Computed values

r2SCAN meta-GGA predicts that ScRhPtCu [Pmmm] has a resistivity times mean free path along worst axis of 16.7 ×10⁻¹⁶ Ω m². r2SCAN meta-GGA predicts that Sr3C3H2 [Cmcm] has a volume of 18.4 Å³ per atom.